DFT results

MgCu2O4 (P2/c, No. 13), spin polarization neglected | r2SCAN | calculated smallest direct gap: 0.39 eV
V2Fe4BeSi (P4/mmm) | r2SCAN | V/N: 10.4 Å³ per atom
In2Cu3O6 (C2/m, No. 12) | HSE06 | calculated band gap: 2.74 eV
Ca3N2 (Pnma) | r2SCAN | optical dielectric constant calculated with r2SCAN: 6.14
NaF3 (R-3m), (01-12) surface | r2SCAN | ionization potential (IP): 8.86 eV
V3MnAg2Se2S6 (R3m, No. 160) | r2SCAN+rVV10 | net magnetic moment μ: 0.57 μB/atom
WZr2O7 (C2, No. 5) | r2SCAN+rVV10 | net magnetic moment μ: 0.00 μB/atom
InNi5Sc12(100) (Immm, No. 71), spin polarization neglected | r2SCAN | E_vac − EF: 2.93 eV
Ge2Te3 (P-31m, No. 162) | r2SCAN+rVV10 | V/N: 33.6 Å³ per atom
FeSi3 (Cmmm, No. 65) | r2SCAN | ρ: 4.37 g/cm3 | decomposition energy ΔEd (compound minus competing phases): 88 meV per atom | cohesive energy: 4.79 eV/atom | density of states at the Fermi level: 0.21 per eV per atom
K3HSe2O8 (C2/m, No. 12) | AFQMC on cohesion (with the RPA's size correction) | auxiliary-field QMC cohesive energy E_coh: 3.71 eV/atom | correlation share of E_coh: 52 %
ScBiO2 (P-1, No. 2) | r2SCAN+rVV10 | calculated band gap: 0.00 eV
Fe10AlB3 (Fm-3m) | r2SCAN | net magnetic moment μ: 1.67 μB/atom
tetragonal SiS2 (I-42d, No. 122), spin polarization neglected | r2SCAN+rVV10 | ρ: 2.35 g/cm3 | cohesive energy: 4.40 eV/atom [measured: SiS2 (Ibam): density 2020 kg/m³ (298 K), cohesive energy 4.21 eV per atom (heats of formation)]
Cr3ReO8 (P-3m1) | HSE06 | calculated smallest direct gap: 1.04 eV | ρ: 6.43 g/cm3 | decomposition energy ΔEd (compound minus competing phases): 161 meV per atom
antifluorite Be2C | diffusion Monte Carlo on cohesion (with LDA's fixed nodes) | atomisation energy per atom calculated with diffusion QMC: 5.06 eV/atom [measured: cohesive energy 5.12 eV per atom (cubic, atomization energy from thermochemical data at 298 K)]